- stannite Cu2ZnSiTe4 (I-42m): r²SCAN+rVV10, harmonic root-mean-square displacement of Cu along one axis at 298 K by r2SCAN with dispersion forces 0.124 Å